Computed values

[PET-OMat-S (machine-learned potential)] AgNiV6 (Pm-3): modulus of rigidity (Hill average) = 70.91 GPa, isotropic Young's modulus in the Voigt–Reuss–Hill (VRH) scheme = 187.1 GPa, C11 = 318.8 GPa, C12 = 99.66 GPa, C44 = 52.61 GPa, polycrystalline Poisson's ratio ν (Hill average) = 0.319
[DFT-HSE06] Fr2I6Mn (Fm-3m): largest single-site spin moment (m_max) = 4.010 μB
[DFT-PBEsol] MoPd2 (Immm): E_form = -0.14 eV per atom
[r2SCAN+rVV10] FRuS (P3m1): net spin moment = 0.28 μB/atom
[DFT-PBEsol] Cl6CoSn (R-3): modulus of rigidity (Hill average) = 21.77 GPa, isotropic Young's modulus in the Voigt–Reuss–Hill (VRH) scheme = 52.73 GPa, C11 = 50.00 GPa, C12 = 9.41 GPa, C13 = 23.38 GPa, C33 = 74.36 GPa
[r2SCAN+D3(BJ)] Br6MgSn (R-3), (0001)-plane biaxial strain: -3%: atomic volume = 27.0 Å³/atom
[DFT-PBEsol] B4TaTi (Pmmm), (1,1) superlattice: electron-phonon resistivity at 300 K = 5.1 μΩ-cm
[rSCAN] NbO3Sr (Imma): D(E) averaged from about 0.4 eV below to about 0.4 eV above EF = 0.259 states/eV per atom